Ti3Ni3Ge2Si in P-62m, No. 189 by r2SCAN → formation energy -0.73 eV atom⁻¹